Relaxed structures from a DFT study of the aqueous equilibrium [TiO(C6H4O2)(OH)2]²⁻ + C6H6O2 ⇌ [Ti(C6H4O2)2(OH)2]²⁻ + H2O; ligand, in any protonation state: catecholate

They can include metastable forms and fragments. Learned potentials proposed many of the starting structures.

A dissolved species (12 C, 10 H, 6 O and 1 Ti atoms, charge -2, singlet), relaxed in B3LYP-D4 in a continuum of water:
29
pbc="F F F"
Ti -0.431 1.468 -0.693
O 0.83 0.998 0.823
C 0.271 0.873 2.03
C 0.931 0.485 3.201
C 0.209 0.391 4.404
C -1.158 0.683 4.437
C -1.83 1.076 3.265
C -1.12 1.172 2.066
O -1.636 1.542 0.884
H 2 0.256 3.167
H 0.725 0.085 5.318
H -1.712 0.605 5.376
H -2.899 1.306 3.279
O 0.951 0.876 -1.997
C 0.946 -0.421 -2.341
C 1.861 -1.031 -3.203
C 1.737 -2.403 -3.487
C 0.708 -3.153 -2.91
C -0.216 -2.548 -2.039
C -0.102 -1.183 -1.751
O -0.905 -0.49 -0.94
H 2.662 -0.434 -3.648
H 2.45 -2.88 -4.164
H 0.616 -4.22 -3.135
H -1.021 -3.129 -1.582
O 0.253 3.239 -0.811
O -1.912 1.946 -1.828
H 0.294 3.679 -1.672
H -2.503 1.211 -2.048

A dissolved species (12 C, 10 H, 6 O and 1 Ti atoms, charge -2, singlet), relaxed in B3LYP-D4 in a continuum of water:
29
pbc="F F F"
Ti 0.715 1.82 0.711
O -2.582 1.042 1.997
C -2.846 0.736 0.697
C -3.944 -0.082 0.408
C -4.273 -0.405 -0.914
C -3.494 0.091 -1.963
C -2.397 0.914 -1.685
C -2.058 1.257 -0.365
O -1.025 2.076 -0.108
H -4.539 -0.465 1.241
H -5.134 -1.047 -1.117
H -3.737 -0.157 -3
H -1.781 1.318 -2.492
O 2.112 0.607 1.568
C 2.65 -0.338 0.781
C 3.653 -1.236 1.158
C 4.124 -2.182 0.228
C 3.596 -2.228 -1.065
C 2.584 -1.33 -1.453
C 2.111 -0.387 -0.537
O 1.149 0.521 -0.778
H 4.061 -1.194 2.172
H 4.91 -2.882 0.524
H 3.966 -2.965 -1.783
H 2.163 -1.359 -2.462
O -0.139 1.871 2.486
O 1.52 3.275 0.429
H -1.647 1.392 2.14
H 0.278 1.337 3.178

A dissolved species (12 C, 8 H, 5 O and 1 Ti atoms, charge -2, singlet), relaxed in B3LYP-D4 in a continuum of water:
26
pbc="F F F"
Ti 0.23 -0.031 -1.25
O 1.667 -1.062 -0.326
C 2.622 -0.316 0.259
C 3.747 -0.821 0.915
C 4.673 0.068 1.492
C 4.472 1.448 1.411
C 3.343 1.966 0.751
C 2.418 1.091 0.175
O 1.302 1.464 -0.478
H 3.894 -1.903 0.975
H 5.551 -0.33 2.008
H 5.194 2.134 1.863
H 3.177 3.045 0.684
O -1.056 -1.495 -0.821
C -2.329 -1.102 -0.636
C -3.406 -1.956 -0.385
C -4.694 -1.418 -0.205
C -4.899 -0.037 -0.276
C -3.821 0.831 -0.528
C -2.539 0.306 -0.709
O -1.432 1.031 -0.953
H -3.236 -3.035 -0.334
H -5.535 -2.088 -0.009
H -5.902 0.376 -0.135
H -3.972 1.913 -0.585
O 0.529 -0.08 -2.907

A dissolved species (12 C, 12 H, 7 O and 1 Ti atoms, charge -2, singlet), relaxed in B3LYP-D4 in a continuum of water:
32
pbc="F F F"
Ti 1.801 1.139 -1.278
O 1.728 1.451 2.357
C 1.049 0.271 2.277
C 0.201 -0.094 3.327
C -0.509 -1.301 3.29
C -0.368 -2.152 2.189
C 0.482 -1.794 1.137
C 1.207 -0.589 1.156
O 2.02 -0.247 0.153
H 0.101 0.588 4.176
H -1.17 -1.567 4.118
H -0.921 -3.094 2.144
H 0.597 -2.445 0.267
O -0.029 1.473 -0.531
C -0.996 0.635 -0.917
C -2.29 0.599 -0.392
C -3.209 -0.35 -0.875
C -2.835 -1.25 -1.876
C -1.534 -1.22 -2.411
C -0.61 -0.284 -1.935
O 0.657 -0.167 -2.344
H -2.57 1.304 0.396
H -4.222 -0.38 -0.462
H -3.553 -1.986 -2.248
H -1.231 -1.924 -3.191
O 1.567 2.653 -2.461
O 3.28 0.482 -2.25
O 2.669 2.302 0.044
H 2.11 1.732 1.471
H 0.779 3.188 -2.289
H 3.188 -0.226 -2.903
H 2.612 3.25 -0.141

A dissolved species (12 C, 10 H, 6 O and 1 Ti atoms, charge -2, singlet), relaxed in B3LYP-D4 in a continuum of water:
29
pbc="F F F"
Ti 0.36 -1.105 -1.168
O 0.044 0.452 -2.358
C -1.03 1.214 -2.1
C -1.377 2.382 -2.784
C -2.542 3.078 -2.415
C -3.346 2.608 -1.372
C -3.003 1.435 -0.678
C -1.846 0.734 -1.037
O -1.402 -0.387 -0.465
H -0.741 2.739 -3.599
H -2.815 3.992 -2.949
H -4.25 3.155 -1.09
H -3.627 1.062 0.139
O 1.39 0.086 0.109
C 1.627 -0.427 1.319
C 2.297 0.222 2.362
C 2.47 -0.438 3.592
C 1.978 -1.733 3.779
C 1.304 -2.394 2.736
C 1.129 -1.747 1.51
O 0.513 -2.269 0.439
H 2.678 1.235 2.209
H 2.992 0.071 4.407
H 2.115 -2.239 4.738
H 0.916 -3.408 2.87
O -0.509 -2.528 -2.084
O 2 -1.476 -2.11
H -0.074 -3.39 -2.155
H 2.75 -0.924 -1.845

A dissolved species (12 C, 8 H, 5 O and 1 Ti atoms, charge -2, singlet), relaxed in B3LYP-D4 in a continuum of water:
26
pbc="F F F"
Ti 0.361 0.094 -1.251
O 1.904 -0.615 -0.206
C 1.822 -1.916 0.129
C 2.802 -2.632 0.82
C 2.592 -3.992 1.115
C 1.411 -4.626 0.721
C 0.418 -3.913 0.025
C 0.618 -2.563 -0.273
O -0.256 -1.776 -0.928
H 3.723 -2.126 1.125
H 3.361 -4.551 1.655
H 1.252 -5.683 0.953
H -0.511 -4.401 -0.286
O 0.638 1.878 -0.401
C -0.481 2.6 -0.205
C -0.523 3.887 0.338
C -1.762 4.534 0.496
C -2.946 3.898 0.113
C -2.913 2.603 -0.434
C -1.688 1.952 -0.595
O -1.528 0.716 -1.103
H 0.409 4.376 0.635
H -1.793 5.541 0.92
H -3.906 4.406 0.239
H -3.835 2.096 -0.736
O 0.83 0.213 -2.865

A dissolved species (12 C, 12 H, 7 O and 1 Ti atoms, charge -2, singlet), relaxed in B3LYP-D4 in a continuum of water:
32
pbc="F F F"
Ti -1.196 0.064 1.372
O -1.878 -1.791 1.091
C -1.263 -2.524 0.154
C -1.612 -3.827 -0.212
C -0.88 -4.483 -1.219
C 0.189 -3.84 -1.85
C 0.546 -2.529 -1.487
C -0.175 -1.868 -0.487
O 0.065 -0.629 -0.046
H -2.449 -4.322 0.288
H -1.152 -5.502 -1.505
H 0.754 -4.356 -2.631
H 1.382 -2.018 -1.975
O -0.149 1.66 1.325
C 0.775 2.255 0.561
C 2.072 2.487 1.05
C 3.036 3.137 0.273
C 2.711 3.563 -1.018
C 1.427 3.332 -1.525
C 0.454 2.68 -0.757
O -0.782 2.496 -1.287
H 2.303 2.151 2.064
H 4.036 3.309 0.679
H 3.453 4.074 -1.638
H 1.158 3.655 -2.534
O -0.213 -0.522 2.94
O -2.334 0.767 -0.15
O -2.718 0.569 2.461
H -0.457 -1.396 3.275
H -2.6 0.359 3.398
H -1.366 1.84 -0.77
H -3.139 1.208 0.157

A dissolved species (12 C, 10 H, 6 O and 1 Ti atoms, charge -2, singlet), relaxed in B3LYP-D4 in a continuum of water:
29
pbc="F F F"
Ti -1.413 -1.119 0.813
O -2.148 0.714 -3.245
C -0.991 -0.016 -3.291
C -0.176 0.011 -4.419
C 1.005 -0.745 -4.442
C 1.357 -1.52 -3.333
C 0.535 -1.547 -2.198
C -0.653 -0.799 -2.158
O -1.505 -0.775 -1.13
H -0.47 0.626 -5.275
H 1.645 -0.723 -5.328
H 2.277 -2.109 -3.345
H 0.804 -2.148 -1.327
O -1.364 -0.306 2.688
C -0.286 0.429 2.999
C -0.02 0.989 4.252
C 1.153 1.745 4.442
C 2.048 1.938 3.386
C 1.787 1.381 2.12
C 0.626 0.628 1.922
O 0.26 0.05 0.769
H -0.726 0.833 5.073
H 1.36 2.18 5.424
H 2.957 2.526 3.54
H 2.481 1.529 1.288
O -3.328 -1.215 0.975
O -0.867 -2.702 0.986
H -2.546 0.542 -2.37
H -3.803 -0.397 1.187

A dissolved species with 12 outer waters (12 C, 34 H, 18 O and 1 Ti atoms, charge -2, singlet), relaxed in B3LYP-D4 in a continuum of water:
65
pbc="F F F"
Ti -0.033 0.156 -0.11
O 1.296 0.099 1.395
C 0.803 0.217 2.635
C 1.541 0.17 3.82
C 0.868 0.283 5.048
C -0.522 0.44 5.089
C -1.27 0.492 3.9
C -0.604 0.388 2.678
O -1.185 0.425 1.464
H 2.625 0.039 3.779
H 1.439 0.245 5.979
H -1.034 0.524 6.051
H -2.356 0.616 3.918
O 1.345 -0.548 -1.335
C 1.417 -1.883 -1.487
C 2.341 -2.553 -2.292
C 2.288 -3.955 -2.371
C 1.325 -4.672 -1.654
C 0.395 -4.003 -0.84
C 0.446 -2.61 -0.757
O -0.37 -1.847 -0.005
H 3.088 -1.982 -2.849
H 3.007 -4.485 -3.001
H 1.291 -5.762 -1.723
H -0.361 -4.551 -0.273
O 0.481 1.929 -0.581
O -1.565 0.33 -1.301
H 0.526 2.121 -1.53
H -2.077 -0.481 -1.442
O -0.29 4.174 -2.923
H -0.557 3.275 -3.233
H -0.683 4.236 -2.024
O -3.458 2.151 -0.805
H -3.966 2.306 -1.615
H -2.753 1.489 -1.055
O -3.859 0.055 1.148
H -2.901 0.187 1.362
H -4.021 0.755 0.485
O 3.896 0.463 0.77
H 2.957 0.271 1.032
H 4.043 -0.082 -0.018
O 2.892 3.009 -0.006
H 3.416 2.209 0.214
H 1.977 2.643 -0.101
O 1.887 0.942 -3.579
H 1.781 0.419 -2.749
H 2.165 1.841 -3.286
O -0.462 -2.912 2.528
H -0.419 -2.484 1.638
H -0.543 -2.168 3.145
O -2.964 -4.082 1.997
H -3.143 -3.524 1.208
H -2.094 -3.74 2.301
O -0.843 1.542 -3.677
H -1.146 1.093 -2.85
H 0.106 1.285 -3.75
O 2.466 3.562 -2.767
H 2.705 3.43 -1.823
H 1.526 3.859 -2.757
O -3.093 -2.309 -0.192
H -2.116 -2.197 -0.127
H -3.451 -1.499 0.239
O -1.349 3.957 -0.27
H -0.674 3.24 -0.223
H -2.18 3.463 -0.442

A dissolved species with 12 outer waters (12 C, 34 H, 18 O and 1 Ti atoms, charge -2, singlet), relaxed in B3LYP-D4 in a continuum of water:
65
pbc="F F F"
Ti 0.142 0.146 -0.008
O 1.708 0.088 1.252
C 1.419 0.008 2.558
C 2.342 -0.168 3.592
C 1.878 -0.243 4.916
C 0.512 -0.142 5.2
C -0.421 0.038 4.165
C 0.036 0.117 2.848
O -0.738 0.298 1.763
H 3.407 -0.247 3.361
H 2.595 -0.383 5.73
H 0.163 -0.205 6.234
H -1.491 0.119 4.374
O 1.309 -0.483 -1.48
C 1.543 -1.806 -1.558
C 2.441 -2.414 -2.435
C 2.581 -3.813 -2.409
C 1.83 -4.583 -1.515
C 0.926 -3.973 -0.627
C 0.785 -2.584 -0.647
O -0.024 -1.866 0.144
H 3.021 -1.8 -3.129
H 3.283 -4.298 -3.093
H 1.946 -5.67 -1.501
H 0.339 -4.568 0.076
O 0.587 1.942 -0.534
O -1.595 0.298 -0.803
H 0.285 2.218 -1.414
H -2.287 -0.339 -0.526
O 4.146 -0.08 0.151
H 4.059 -0.728 -0.564
H 3.263 -0.094 0.607
O -3.654 -1.277 0.477
H -3.063 -1.903 0.963
H -3.688 -0.485 1.064
O -1.82 -2.884 1.812
H -1.091 -2.551 1.217
H -1.653 -2.456 2.665
O -2.468 3.82 -2.734
H -2.064 2.962 -3.033
H -3.21 3.973 -3.338
O 1.253 0.938 -3.795
H 1.343 0.41 -2.964
H 1.915 1.661 -3.702
O -6.137 -2.358 0.044
H -6.56 -2.442 0.911
H -5.248 -1.967 0.236
O -3.347 0.979 2.084
H -2.379 0.771 2.026
H -3.467 1.692 1.431
O -2.971 2.614 -0.263
H -2.934 3.136 -1.096
H -2.459 1.793 -0.477
O 3.172 2.928 -3.381
H 3.292 2.767 -2.407
H 4.02 2.689 -3.783
O 3.258 2.479 -0.703
H 2.289 2.299 -0.588
H 3.681 1.622 -0.478
O -1.439 1.382 -3.328
H -1.527 0.935 -2.451
H -0.479 1.308 -3.547
O -0.762 3.752 1.086
H -1.635 3.47 0.737
H -0.157 3.158 0.586
